First-principles data

Formula, Symmetry, System, Method, Work function Φ [eV]
tetragonal CaPd₂GeSi (100), "I4mm, no. 107", t_film = 8.4 Å, r²SCAN, 4.1